First-principles data

| formula | symmetry | method | remark | net magnetic moment μ [μB per atom] |
|---|---|---|---|---|
| Pr₇BiO₈I₈ | P4mm, #99 | DFT-r2SCAN | 4f moments left out | 0.00 |
| AuHg₂ | Cmcm, #63 | r2SCAN+D4 | - | 0.00 |
| Ta₃V₁₄S₃₂ | P3̄m1, #164 | DFT-r2SCAN | the magnetic order is undecided | 0.31 |
| Ca₂ErTaO₆ | R3, #146 | DFT-r2SCAN | 4f moments left out | 0.00 |
| Mo₇C₆ | Imm2, #44 | DFT-PBEsol | - | 0.00 |
| Sr₁₅SnW₈O₄₀ | P1, #1 | r2SCANh | - | 0.00 |
| CaB2C2 | I4/mcm | DFT-r2SCAN | - | 0.00 |
| Zr5CuZn3 | I4mm | DFT-r2SCAN | - | 0.00 |
| PtGaSi | R3̄m, #166 | DFT-r2SCAN | - | 0.00 |
| LiAl₅Te₈ | C2, #5 | r2SCAN+rVV10 | - | 0.00 |
| Zr₁₁Ge₅O₃₂ | P4̄, #81 | DFT-PBEsol | - | 0.00 |
| Cd3S2Cl2 | I213 | DFT-r2SCAN | - | 0.00 |
| In₂Ga₄SeS₅ | Cc, #9 | r2SCAN+rVV10 | - | 0.00 |
| Zn2AuInSe4 | I-42m | DFT-HSE06 | - | 0.00 |
| La₂Bi₉SnO₂Se₇ | Cm, #8 | r2SCAN+rVV10 | - | 0.00 |
| TaW2MoTcO15 | P-1 | DFT-r2SCAN | - | 0.00 |
| Mg₄InPTe₄ | P2₁, #4 | DFT-HSE06 | - | 0.00 |
| TiMoCo₂Si₂ | Pmn2₁, #31 | DFT-r2SCAN | - | 0.00 |
| LiCdAl₃As₄ | P4̄3m, #215 | DFT-r2SCAN | - | 0.00 |
| Mn₇(As₃O₆)₂(OH)₈ | R3̄, #148 | r2SCAN+U+rVV10 | the magnetic order is undecided | 0.12 |
| trinickel tellurate (Ni₃TeO₆) | Ia3̄, #206 | DFT-r2SCAN | - | 0.00 |
| Ti₄Ni₁₅Si | P4/m, #83 | DFT-r2SCAN | - | 0.00 |
| Na8Zr18N27 | P-3m1 | DFT-r2SCAN | - | 0.00 |
| Sr2Ni9B | P6/mmm | DFT-r2SCAN | the magnetic order is undecided | 0.26 |
| Fe₁₆Co₃₂Si₁₅ | Im3̄m, #229 | DFT-r2SCAN | - | 1.46 |
| LiAc2AgO4 | P-1 | DFT-r2SCAN | - | 0.00 |
| Ni₃Nb₇O₂₀ | P1̄, #2 | DFT-r2SCAN | the magnetic order is undecided | 0.17 |
| Al₂SbAs | Pmn2₁, #31 | HSEsol | - | 0.00 |
| Li₂CaSn | Fm3̄m, #225 | DFT-r2SCAN | - | 0.00 |
| MoReB | Fmmm | DFT-r2SCAN | - | 0.00 |
| GeSiSb₂As₂ | Pnma, #62 | DFT-r2SCAN | - | 0.00 |
| Sc2NiSi2 | C2/m | DFT-r2SCAN | - | 0.13 |